DFT results

- Fe3CoNi8 (Cmmm), neutral Fe-on-Ni antisite (site 1 of 3), 24-atom cell: r2SCAN meta-GGA density of states within about 0.4 eV of the Fermi level 0.557 states/eV per atom, spin polarisation near the Fermi level -51.21 %, net spin moment of the cell 34.88 μB, largest spin moment on one atom 3.135 μB